First-principles data

amorphous HfO₂ film surface with an areal OH density of 6.7/nm², reaction Hf(NEtMe)4 → HfC12H32N4(H)* (in which the surface's O-H bond parts, with what it took from the surface in brackets; Hf(NEtMe)4 = tetrakis(ethylmethylamido)hafnium) at a full inhibitor layer of ethanol (bound by EtOH + OH* → C2H5O* + H2O; 5.9 per nm²), less one molecule per cell,, supercell area 1.19 nm², p_gas = 10 Pa / transition-state theory on rev-vdW-DF2//r²SCAN+rVV10 (remark: not checked against measurements; a product has no bond to the surface, and might desorb; an unconfirmed saddle; one patch of a glass that a learned potential made; with estimated vibrations) / log10 of the reverse rate constant in s⁻¹ at 250 °C 12.9